{"compound": "initially unpassivated, dimerized germanium (100) in the buckled p(2×2) structure, after adsorbing 4.7 chlorine atoms per nm²", "system": "A = 1.28 nm² per surface cell", "method": "r2SCAN+rVV10", "remark": "this method missed its lab check on level shifts", "vacuum potential energy step change from the unmodified surface, relative to the deep-slab potential [eV]": 1.17}